Simulation summary

We ran r²SCAN on MgCu$_3$ in I4/mmm and found that its mean Bader basin volume V$_{Bader}$ of Mg is 5.2 Å^3 and its mean Bader basin volume V$_{Bader}$ of Cu is 15.5 Å^3.

We ran r²SCAN on NaSrAmWO$_6$ in Cm and found that its number of 6d electrons per americium atom in filled states is 1.1, its centroid of the occupied Am 6d PDOS (E$_{VBM}$ = 0) is -4.17 eV, its number of 5f electrons per americium atom in filled states is 6.2, its centroid of the occupied Am 5f PDOS (E$_{VBM}$ = 0) is -0.69 eV, its number of 5d electrons per tungsten atom in filled states is 3.0 and its centroid of the occupied W 5d PDOS (E$_{VBM}$ = 0) is -5.57 eV.

We ran r²SCAN on SrYPt$_2$Ga$_2$ in P$\bar{3}$m1 and found that its V$_{zz}$(Sr) is -5.60 ×10²¹ V/m², its Sr-site field-gradient asymmetry parameter is 0.00, its magnitude of C$_Q$(Sr) is 41.3 MHz, its maximum strontium nuclear quadrupole resonance (NQR) frequency is 6.88 MHz, its V$_{zz}$(Y) is -1.54 ×10²¹ V/m² and its Y-site field-gradient asymmetry parameter is 0.00.

We ran r²SCAN on NiRhPtGa in I$\bar{4}$m2 and found that its E$_{form}$ is -0.43 eV/atom.